We ran DFT-r2SCAN on the fcc Ir(111) / 6.9 B atoms per nm² / fcc Ir(111) junction (listed from the bottom up, close-packed rows parallel, the two leads twinned) (remark: an idealized interface) and found that its net Bader charge per unit area of the B is 2.7 e/nm².

We ran RPBE//rev-vdW-DF2 on the formation of SiI₂N(C(CH₃)(NCH₃))(CH₃)* and I* from SiI₃N(C(CH₃)(NCH₃))(CH₃)* on the Si-terminated (011) facet of RhSi in the MnP structure (indexed with b < a < c) (remark: a lower, chelated state may have been missed; the reactant is unbound in this method, so this means little) and found that its activation energy (Ea) relative to the adsorbed reactant state is 0.01 eV.

We ran transition-state theory on ωB97M-V//r2SCAN+rVV10 on the reaction O-H* + MoF6 → O-MoF5* + HF on SiOCH, modeled as methylated amorphous SiO₂ with 2.8 Si-CH₃ and 1.4 OH per nm² (1.45 nm² cell, gas at 10 Pa) (remark: r2SCAN+rVV10 missed its lab check on sticking probabilities; one patch of a glass that a learned potential made; the slab may have a lower form) and found that its Arrhenius activation energy at 250 °C, relative to the adsorbed state is 0.83 eV, its log10 of the first-order rate constant for reaction of the adsorbed species, in s⁻¹, at 250 °C is 2.9, its log10 of the reverse rate constant in s⁻¹ at 250 °C is 2.9 and its log10 of the reactive sticking coefficient at 250 °C is -8.9.

We ran r2SCAN+rVV10 on the reaction SiH2* → SiH* + H* (decomposition of an adsorbed fragment; the group's H moves to a surface Si atom that is two bonds from its site) bridging the two atoms of one dimer (Si and Si) on otherwise clean (2×1)-Si(001) with a lone Ge atom right below the active site (2.36 nm² cell) (remark: the path was followed in a higher electronic state) and found that its ZPE(final state) − ZPE(initial state) is -0.02 eV.

When the aqueous equilibrium [Fe(H2O)6]³⁺ + C4H4O5²⁻ ⇌ [Fe(C4H4O5)(H2O)4]⁺ + 2 H2O (ligand, in any protonation state: L-malate) is calculated with ωB97M-V/SMD//B3LYP-D4 with no outer waters (remark: this method missed its lab check; the method's mean absolute error on like measurements is 8.1 log units), the lg K for complex formation at 25 °C is 28.2 and the standard reaction Gibbs energy at 25 °C is -160.7 kJ/mol.

When interstitial N in InGaZnO4 (P2/m) (Ga and Zn ordered in rows, charge +3, C1 symmetry, local vibrational mode: the 2nd highest of 3 found about its light atoms, mainly a stretch of O-N) is calculated with DFT-r2SCAN (remark: its lab check passed, but had no case like this; further local modes may be missing), the Δω_harm (¹⁴N → ¹⁵N at the defect N) is -26.1 1/cm and the change in harmonic vibrational frequency on ¹⁸O labelling of one ¹⁶O lying 1.28 Å from the N of the defect is -21.9 1/cm.

We ran ωB97M-V//ωB97X-D3(BJ) on the gas-phase dissociation In(iPr)2⁻ → In(iPr) + iPr⁻ (remark: not checked against measurements) and found that its energy change on dissociation at 0 K is 2.43 eV.

We ran DFT-r2SCAN on Al₀.₇₅Sc₀.₂₅N in the wurtzite structure with 2.08% C and 2.08% O anion substitution (stress-free, one quasi-random Al36Sc12CN46O cell, single domain) (remark: not checked against measurements) and found that its elastic constant C11 is 332 GPa, its elastic constant C12 is 149 GPa, its elastic constant C13 is 125 GPa, its elastic constant C33 is 243 GPa and its elastic constant C44 is 108 GPa.

When an yttrium dopant on a carbon site in 4H-CSi (P6₃mc) (4H polytype, quasi-cubic (k) C site, charge +2, 1 unpaired electron, Y relaxed off the site) is calculated with DFT-HSE06 (remark: from a small supercell, whose images affect the defect strongly), the distance r(Y–Si) to the nearest Si (counting atoms neighbouring Y or its initial position) is 2.35 Å, the longitudinal spring constant between yttrium and its nearest silicon atom among the neighbors of its relaxed and initial positions is 15.2 eV/Å², the Y–Si distance for the 2nd nearest Si atom among the neighbors of Y and of its initial site is 2.35 Å, the longitudinal force constant between Y and the 2nd nearest of the Si atoms neighboring it or its starting site is 18.6 eV/Å², the yttrium–carbon separation (2 closest C atoms neighbouring Y or its initial position) is 2.44 Å and the k_stretch(Y–C) for the 2 nearest C neighbouring Y or its starting site is 5.5 eV/Å².

When one Ru adatom on 6% biaxially tensile-strained free-standing monolayer 1H-MoS₂ with two S vacancies, one on each face, as near as they can be is calculated with r2SCAN+rVV10 (remark: not checked against measurements; assumes that the spin changes freely; leaving the opening costs more), the through-plane migration barrier across the sheet from the landing site is 0.49 eV and the permeation barrier across the sheet, referenced to the lowest-energy site is 0.57 eV.

We ran DFT-PBEsol on vacancies created by randomly removing Cu atoms in orthorhombic AlCu₃ (Pmmn) (6.2 per 100 lattice sites, or 8% of the Cu sites) (remark: a cell changed shape, which a film might not allow) and found that its calculated density is 7.15 g cm⁻³ and its relative volume difference from the pristine crystal with the same number of sites (uncertain by 0.5 percentage points or more) is -1.6 %.

We ran rev-vdW-DF2 on BOC(CH₃)(CHC(CH₃)(O)) on the (10-15) surface of ruthenium and found that its d_min(B–Ru), adsorbate B to surface Ru is 2.16 Å, its d_min(C–Ru), adsorbate C to surface Ru is 2.17 Å, its d_min(O–Ru), adsorbate O to surface Ru is 2.02 Å, its d(B–O) in the adsorbate is 1.38 Å, its longest O-C bond length in the adsorbate is 1.43 Å and its longest C-C bond length in the adsorbate is 1.50 Å.